transition-state theory on HSE06-D3(BJ)//r²SCAN+rVV10 run on Si(100) 2×1 with both atoms of every dimer bearing one H, etch step (*Si)2(*SiH)SiH + HF(g) + H2O(g) → (*Si)2(*SiH)SiF + H2(g) + H2O(g) (HF replacing H, with H2O as the proton's relay), surface area of 1.18 nm² per cell (remark: r2SCAN+rVV10 missed its lab check on barriers) finished: log10(k/s⁻¹) from the adsorbed state at 25 °C = -7.1, log10(k/s⁻¹) from the adsorbed state at 250 °C = 1.0, log10(k/s⁻¹) from the adsorbed state at 600 °C = 5.3
transition-state theory on ωB97M-V//r²SCAN+rVV10 run on amorphous SiO2 with 4.1×10¹⁴ OH/cm², reaction O-SiPh(OMe)2* + H2O → O-SiPh(OH)(OMe)* + MeOH (co-reactant's ligand exchange; following O-H* + SiPh(OMe)3 → O-SiPh(OMe)2* + MeOH; the grafted Si is bonded to one O of the surface), A = 1.45 nm² per surface cell (remark: r2SCAN+rVV10 missed its lab check on barriers; a higher saddle may lie on the way; one patch of a glass that a learned potential made) finished: log10(k/s⁻¹) from the adsorbed state at 300 °C = 1.6, log10(k/s⁻¹) from the adsorbed state at 400 °C = 3.1